First-principles data

When Hf₃ReSi₃ (#63) is calculated with r2SCAN meta-GGA, the mean E_vac for a set of vacancies is 2.31 eV.
We ran HSE06 hybrid DFT on RbAgGeF₆ (#216) and found that its calculated band gap is 4.76 eV.
We ran r²SCAN+rVV10 on KSc₂₁Te₃₂ (#10) and found that its heat of formation is -1.40 eV per atom.
We ran r2SCAN meta-GGA on ErRe₂ (#194) and found that its elongation of the equilibrium morphology is 1.04, its flatness of the equilibrium crystal shape is 1, its relative area of the most exposed facet family in the Wulff construction is 30 %, its area-averaged γ of the equilibrium crystal shape (ECS) is 2.48 J m⁻² and its Wulff crystal sphericity is 0.97.